Simulation summary

| Crystal | Space group | Method | Energy of mixing from Cs2Cd2OSe2 and Rb2Cd2OSe2 in the C2/m structure [meV/atom] |
|---|---|---|---|
| CsRb3Cd4O2Se4 | No. 1 | HSE06 | 2.036 |
| CsRbCd2OSe2 | P-1 | HSE06 | 1.888 |